[ωB97M(2) with measured sublimation enthalpies] reaction MoOCl4(g) + 2 SiH(CH3)3(g) → Mo(s) + 2 SiCl2(g) + CO(g) + 5/2 H2(g) + 5 CH3(g) (remark: the same calculation in ωB97M-V missed its lab check): reaction enthalpy at 298 K = 12.39 eV